Computed values

ferroelectric orthorhombic HfO<sub>2</sub>, hydrogen interstitial complexed with a carbon substitutional on oxygen, charge -3, at a 4-fold site of O, C1 symmetry, local vibrational mode: the highest of 4
functional: DFT (r2SCAN)
isotope shift of the harmonic wavenumber (D in place of the defect's H): -432.0 cm-1
harmonic H/D wavenumber ratio (D in place of the defect's H): 1.397

α-quartz SiO<sub>2</sub>, carbon substitutional on silicon, charge 0, C2 symmetry, local vibrational mode: the 6th highest of 6, in a phonon gap
functional: DFT (r2SCAN)
remark: its lab check passed, but had no case like this; may lie within the host's longitudinal optical band
isotope shift of the harmonic wavenumber (¹³C in place of ¹²C at the defect's C): -6.1 cm-1

diamond cubic Si in Fd-3m, carbon interstitial complexed with a substitutional nitrogen impurity, charge -1, C1 symmetry, local vibrational mode: the 2nd highest of 5
functional: DFT (r2SCAN)
isotope shift of the harmonic wavenumber (¹⁵N in place of ¹⁴N at the defect's N): -16.8 cm-1
isotope shift of the harmonic wavenumber (¹³C in place of ¹²C at the defect's C): -1.1 cm-1

4H-SiC, nitrogen interstitial complexed with a titanium substitutional on silicon, 4H polytype, charge -1, Cs symmetry, local vibrational mode: the 2nd highest of 4, an asymmetric Si-N-Ti stretch
functional: DFT (r2SCAN)
isotope shift of the harmonic wavenumber (¹⁵N in place of ¹⁴N at the defect's N): -15.0 cm-1
isotope shift of the harmonic wavenumber (¹³C in place of ¹²C at a C 1.38 Å from the defect's N): -13.0 cm-1